When the Ga_{As}–S_{As} center in cubic GaAs (charge +1, spin 1, about Cs symmetry, nucleus: S with 4 Ga at 2.44 to 2.50 Å, part of the defect, 4.03 Å from the atom with the most spin) is calculated with DD-PBE0 on HSE06 geometries (remark: the ground state is unsure; the isotropic part lacks core polarization), the ³³S hfcc a_iso is -0.64 MHz and the dipolar part T of the ³³S hyperfine tensor (A∥ = A_iso + 2T) is 0.25 MHz. When thermal ALD of TiSi2 by sequential TiI4 and then Si2H6 exposures on Si/Ti-terminated C54-type TiSi2(131) (axes ordered a < b < c) (doses: 10 Pa for 2 s then 100 Pa for 10 s, with 5 s purges) is calculated with a mean-field microkinetic model on RPBE//rev-vdW-DF2 (worse than guessing on published processes) (remark: this model missed its lab check; some by-products' volatility is assumed; saturation is unsure, as dense layers rebuild the surface; etching; that may be false, as this functional puts deposition too far uphill; etching may be this functional's error), the net growth per cycle (GPC) of Si at 400 °C is -7.5 atoms/nm² and the net growth per cycle (GPC) of Ti at 400 °C is -3.8 atoms/nm². We ran ωB97M-V/SMD//B3LYP-D4 on the wet-etch step in which aqueous F⁻ breaks the Si-O bond of the SiO2 cluster model Si(OH)2F-OSi(OH)3 (2 additional explicit water molecules, 1 M etchant, associative mechanism) (remark: this method missed its lab check; the change with temperature is unreliable) and found that its free energy of activation ΔG_act (80 °C, max. rise from reactants or any prior minimum) is 62.5 kJ mol⁻¹ and its lg(k/s⁻¹) per bond from Eyring theory at 80 °C and c(etchant) = 1 mol/L is 3.6. We ran PBEsol ΔSCF on r2SCAN+rVV10 geometries on a surface Ru atom (bonded to O and 9 Ru, and to Ru of the adsorbate; 1.1 Å below the adsorbate-free surface's top heavy atom; one of 2 alike) beside intact adsorbed (benzene)(1,3-cyclohexadiene)ruthenium on Ru(0001)-(2×2) with 0.25 ML of O in hcp sites (surface coverage 0.99 nm⁻²) (remark: its lab check passed, but had no case like this; partly dissociated, with a bond stretched by over 18%; at best metastable, as a reacted form is lower) and found that its Ru 3d5/2 binding energy (referenced to the Fermi level, calibrated to one measured line) is 280.06 eV and its ruthenium 3d5/2 core-electron binding energy shift (ΔCEBE) from the same level in the substrate is 0.07 eV. We ran HSE06-D3(BJ)//r2SCAN+rVV10 with a ωB97M-V cluster correction on the etch step (*Ge)(*GeH)2Ge• + NF3(g) → (*Ge)(*GeH)2GeF + NF2(g) (the dangling bond taking F from NF3) on H-Ge(110) surface with each top Ge atom singly terminated (cell area 1.36 nm²) (remark: not checked against measurements) and found that its initial-state adsorption energy E_ad (negative for binding) is -0.12 eV, its reaction energy from separated reactants to separated products is -2.32 eV, its final-state energy relative to the separated reactants (products still adsorbed) is -2.45 eV and its desorption energy of the gas-phase product is 0.12 eV. When a substrate-free layer, 1.2 nm thick, parallel to the (10-10) plane of TaSi2 in P6222 (17 atomic planes, both surfaces truncated at the Si plane 0.66 Å above the next Si plane) is calculated with PBEsol on rescaled r2SCAN geometries, the DOS at E_F is 0.521 states/(eV atom). We ran binary-encounter-Bethe (BEB) theory on G0W0 levels//ωB97X-D3(BJ) on gaseous SeH(tBu) (name: (tert-butyl)hydridoselenium) (remark: not checked against measurements) and found that its total cross section for ionization by electron impact at 70 eV is 16.7 Å², its total cross section for ionization by electron impact at 100 eV is 15.9 Å², its total cross section for ionization by electron impact at 200 eV is 12.2 Å², its total cross section for ionization by electron impact at 500 eV is 6.96 Å² and its total cross section for ionization by electron impact at 1000 eV is 4.17 Å². When the band of the antisymmetric C-H stretch of CH2 bonded to C and O (the lower in wavenumber of 2 such; one mode per cell) at the reacting site after the step O-HfCl3* + glycol → O-HfCl2(OCH2CH2OH)* + HCl (earlier: HfCl4 binds at O-H and loses Cl as HCl) on OH-terminated α-cristobalite SiO2(101) with 4.9 single Si-OH groups per nm² (1.6 nm² surface cell) is calculated with GGA-PBEsol (remark: another conformer than in r2SCAN+rVV10; the product may have lower forms), the d_avg of the bonds involved in the stretching mode is 1.106 Å. When a C atom (in C5H4; bonded to H and 2 C, and to Cu of the surface; one of 4 alike) of the adsorbed product of the step C5H5* → C5H4* + H* (earlier: Cp is adsorbed alone) on bare (111)-oriented copper surface (surface coverage 1.14 nm⁻²) is calculated with r2SCAN on r2SCAN+rVV10 geometries (remark: the product may have lower forms), the ground-state partial charge on C from Bader analysis is -0.20 e, the q_Bader(C) with the core hole (hole charge included) is -1.24 e, the gain in QTAIM electron population of the adsorbate due to the core hole (exaggerates the charge transfer) is 0.74 and the max–min spread in initial-state C 1s chemical shifts among like atoms is 0.20 eV. We ran r2SCAN on HSE06 geometries on Ru_{i} in 4H-SiC (4H polytype, charge -1, spin 1/2, about C1 symmetry, nucleus: Ru with 4 C at 2.00 to 2.17 Å and 6 Si at 2.16 to 2.48 Å, part of the defect and with the most spin) and found that its Voronoi spin population of the atom is 0.321 electrons. When a V_O–F pair near the SiO2/Al0.25Ga0.75N heterointerface on the polar faces (1.0 Å into amorphous SiO2 from interface 1 (metal-polar Al0.25Ga0.75N(0001)/SiO2)) is calculated with r²SCAN (remark: one site in one model; not checked against measurements), the binding energy of F relative to a free F atom (positive if bound), charge state +1 before and after binding is 7.37 eV, the binding energy of F relative to a free F atom (positive if bound), charge state 0 before and after binding is 5.70 eV and the energy cost of removing the bound F as a free atom with E_F at the conduction band edge of Al0.25Ga0.75N is 5.84 eV. When Fe interstitial migration in quartz-type GeO2 (path: the lowest for long-range travel along one line, charge +3) is calculated with HSE (remark: the supercell may bias an open shell's anisotropy; not checked against measurements), the lowest principal value of the elastic dipole difference, saddle point minus orientation-averaged ground state (positive = expansive) is -3.2 eV, the intermediate principal value of the saddle-point elastic dipole tensor relative to the orientation-averaged ground state (positive = expansive) is 0.0 eV and the maximum eigenvalue of the elastic dipole difference P_saddle − ⟨P_gs⟩, with ⟨ ⟩ the average over orientations (positive = expansive) is 5.4 eV. When Pd_4 cluster on the clean NiAl(110) surface (lowest-lying isomer found, unreacted with the support) is calculated with RPBE (remark: the same calculation in r2SCAN+rVV10 missed its lab check; a larger cell may hold a lower, longer shape), the E_b = [n E_adatom/slab − E_cluster/slab − (n − 1) E_slab]/n is 0.09 eV, the reaction energy for cluster(N) → cluster(N−1) + isolated adatom, all adsorbed is 0.18 eV, the E_bind per atom, free-atom reference (positive = stable) is 3.28 eV and the splitting energy into 2-atom + 2-atom adsorbed clusters is 0.16 eV. We ran r2SCAN on r2SCAN+rVV10 geometries on a C atom (bonded to 3 H and C) of intact adsorbed Pt(MeCp)Me3 on HfO2(-111) (monoclinic, clean surface) (surface coverage 0.76 nm⁻²) and found that its ground-state partial charge on C from Bader analysis is 0.04 e, its q_Bader(C) with the core hole (hole charge included) is -1.14 e and its gain in QTAIM electron population of the adsorbate due to the core hole (exaggerates the charge transfer) is 0.08. When a surface Ga atom (bonded to 3 O, and to O of the adsorbate; 0.2 Å below the adsorbate-free surface's top heavy atom; one of 2 alike) beside intact adsorbed Mo(CO)6 on pristine (010) facet of β-phase Ga2O3 (surface coverage 0.73 nm⁻²) is calculated with r2SCAN+rVV10 (remark: the surface is metastable, as it has a lower form), the shortest Ga–O bond is 1.76 Å, the largest bond length d(Ga–O) is 1.86 Å and the r(Ga_surf–O_ads) is 1.98 Å. When Sn diffusion via vacancies in AlTi2C in P63/mmc (replacing aluminum, with an aluminum-site vacancy as its partner) is calculated with RPBE on r2SCAN geometries (remark: not checked against measurements; activation energies built on it missed their lab check), the in-plane migration barrier, (001) plane is 0.82 eV and the highest saddle-point energy for solute jumps, relative to the most stable solute–vacancy pair is 0.74 eV. When rocksalt CaO with 4 Ca replaced by Zn in a supercell of 16 formula units (SQS, no configurational averaging, zero stress, space group: P1, pseudocubic axes: a ≤ b ≤ c) is calculated with r2SCAN+rVV10 (remark: this method missed its lab check; functionals give different space groups; its force constants are noisier than usual), the soft phonon frequency for polarization along a is 71 1/cm, the frequency of the soft mode polarized along b is 59 1/cm, the frequency of the soft mode polarized along c is 59 1/cm, the Δε_soft/ε_ion along a is 0.25, the b-axis soft-mode contribution normalized to the b-axis ionic dielectric constant is 0.19 and the relative weight of the soft mode in the phonon part of the permittivity (E ∥ c) is 0.16. We ran r2SCAN+rVV10 on EtOH adsorbed on bare diamond(100), with symmetric dimers (2×1) (intact molecule, surface coverage 0.99 nm^-2) (remark: a lower magnetic state wasn't used; at best metastable, as a reacted form is lower in r2SCAN+rVV10) and found that its surface distortion energy is 0.01 eV, its energy cost of distorting the adsorbate from its free geometry to its adsorbed geometry is 0.01 eV, its adsorbate-surface interaction energy E_int at the adsorbed geometry is -0.44 eV and its dispersion component of the adsorption energy from the nonlocal correlation functional is -0.25 eV. We ran RPBE on RuSi in Pm-3m ((110) equi-biaxial tensile straining with free Poisson relaxation perpendicular to the plane) and found that its mean in-plane Cauchy stress at a biaxial strain of 0.8% is 2.85 GPa, its mean in-plane Cauchy stress at a biaxial strain of 2% is 6.79 GPa and its mean in-plane Cauchy stress at a biaxial strain of 4% is 12.5 GPa. We ran HISS on F_{i} in α-CaF2 (spin-polarized, total moment 0 μB at charge state +1 and 1 μB at charge state 0) (remark: the spin is unsure; may be a broken-symmetry spin state; this method missed its lab check) and found that its transition level ε(0/1+) measured from the VBM is 1.22 eV and its transition level ε(0/1+) measured down from the CBM is 9.37 eV. We ran LAK on r2SCAN geometries on an O atom (bonded to 4 In at 2.11 to 2.17 Å) in a-In–Ga–Zn–O with cation ratio In:Ga:Zn = 10:1:1 (no defects, quench #7) (remark: such values missed their lab check; a learned potential made the glass) and found that its NQCC C_Q for ¹⁷O is -1.19 MHz. We ran HSE on Cr_{Sn} in tetragonal rutile SnO2 (charge 0, spin 1, about D2h symmetry, nucleus: Sn with 6 O at 2.06 to 2.08 Å, 3.69 Å from the atom with the most spin, mean of 4 alike) and found that its Voronoi spin population of the atom is 0.001 electrons, its l = 0 projected spin population in the atom's PAW sphere is 0.001 electrons and its integrated p spin density inside the atomic PAW sphere is 0.001 electrons. We ran transition-state theory on rev-vdW-DF2//r2SCAN+rVV10 on the reaction WF6 → WF5* + F* (dissociative adsorption) on bare Pt(111) (1.07 nm² cell) (remark: r2SCAN+rVV10 missed its lab check on barriers; a higher saddle may lie on the way; its electronic state is in doubt) and found that its common logarithm of the barrier-crossing frequency per free site, in s⁻¹, from the gas at 1 Torr and 100 °C is -12.2, its common logarithm of the barrier-crossing frequency per free site, in s⁻¹, from the gas at 1 Torr and 200 °C is -9.3, its common logarithm of the barrier-crossing frequency per free site, in s⁻¹, from the gas at 1 Torr and 300 °C is -7.3, its common logarithm of the barrier-crossing frequency per free site, in s⁻¹, from the gas at 1 Torr and 400 °C is -5.9, its log₁₀ of the first-order rate constant for reaction from the adsorbed state, in s⁻¹, at 100 °C is -4.2 and its log₁₀ of the first-order rate constant for reaction from the adsorbed state, in s⁻¹, at 200 °C is -0.8. We ran r²SCAN on an H atom (neighbours In at 1.75 Å (which has 4 O); nearest O at 2.51 and 2.61 Å) at an O vacancy holding one H (charge -1; as H on metal; the missing O was bonded to 1 In, 1 Ga and 1 Zn; nearest metals Ga at 1.5 Å, Zn at 1.7 Å, In at 2.3 Å, Zn at 3.0 Å and Zn at 3.3 Å) in low-density a-InGaZnO4 model with ρ = 5.24 g·cm⁻³ (remark: such values missed their lab check, which had only other elements; a learned potential made the glass; it may ionize in a larger cell; metals trap two of the electrons, and in HSE06 such forms are almost never as stable as charge +1) and found that its ²H NMR quadrupolar coupling parameter C_Q is 0.056 MHz and its quadrupolar asymmetry is 0.12. We ran LC-ωPBE-D3(BJ)/SMD//B3LYP-D4 on the aqueous cleavage of the Si-C bond of Si(OH)3-C6H5 (a cluster model of a low-k film, as made or after a plasma) by water (3 further explicit waters, in pure water, an alternative to the lowest path found, direct path with no adduct) (remark: this method missed its lab check) and found that its free energy of activation ΔG_act (25 °C, max. rise from reactants or any prior minimum) is 169.7 kJ mol⁻¹. When gaseous Cu(acac)(PMe3) (name: (acetylacetonato)(trimethylphosphine)copper) is calculated with binary-encounter-Bethe (BEB) theory on Hartree-Fock orbitals with an ωB97M-V threshold (remark: not checked against measurements; its ionization threshold is unsure), the total cross section for ionization by electron impact at 50 eV is 25.4 Å², the total cross section for ionization by electron impact at 70 eV is 27.8 Å², the total cross section for ionization by electron impact at 100 eV is 28.0 Å², the total cross section for ionization by electron impact at 200 eV is 23.6 Å², the total cross section for ionization by electron impact at 500 eV is 14.7 Å² and the total cross section for ionization by electron impact at 1000 eV is 9.16 Å². We ran r²SCAN on single-layer SnS-type SnGeS2 with upper Ge/S and lower Sn/S atoms (uniform polarization switching, lattice not relaxed along the path) (remark: not checked against measurements) and found that its transition barrier between opposite polarization states is 545.73 meV per 4-atom cell. When an F atom (bonded to C) of intact adsorbed CH2F2 on bare (0001) surface of α-Al2O3 (surface coverage 0.73 nm⁻²) is calculated with HSE06 ΔSCF on r2SCAN+rVV10 geometries (remark: not checked against measurements), the F 1s binding energy minus that of F bonded to C in gaseous CH2F2 is 0.23 eV. We ran HISS on a vacancy of Al next to a vacancy of N in wurtzite AlN in P63mc (net spin 0 μB at charge 0 and 1 μB at charge -1) (remark: a lower electronic state was found; other motions may carry the capture; such barriers missed their lab check, and real ones can be far lower) and found that its non-radiative hole-capture barrier by Marcus theory, starting from charge state -1 is 0.36 eV. When a Si vacancy near the interface of Si3N4 on Si(001) (9.3 Å into the Si from interface 1, at a site bonded to 4 Si) is calculated with TASK (remark: one site in one model; a nearby site is lower; a lower state of another sort isn't counted; the defect moves or rebonds away from this site; the same calculation in HSE06 missed its lab check), the effective correlation energy U_eff at charge state 0 is 0.46 eV. When the Si-terminated HfSi(210) slab with CO2 adsorbed (bulk axes b < c < a) is calculated with RPBE//rev-vdW-DF2 (remark: the same calculation in rev-vdW-DF2 missed its lab check on binding energies), the harmonic Gibbs free energy of adsorption at 10 Pa and 200 °C is 0.60 eV, the harmonic Gibbs free energy of adsorption at 10 Pa and 300 °C is 0.84 eV and the harmonic Gibbs free energy of adsorption at 10 Pa and 400 °C is 1.09 eV. We ran ωB97X-D3(BJ) on the transition state of the gas-phase protolysis PtF6 + H2O2 → Pt(OOH)F5 + HF (triplet path) and found that its distance between the Pt and F atoms of the bond being broken is 2.45 Å, its Mayer bond order (MBO) of the Pt–F bond being broken is 0.19, its distance between the H and O atoms of the bond being broken is 3.38 Å, its Mayer bond order (MBO) of the H–O bond being broken is 0.00, its interatomic distance R(Pt-O) of the incipient bond is 2.77 Å and its Mayer bond order of the incipient Pt···O bond is 0.11.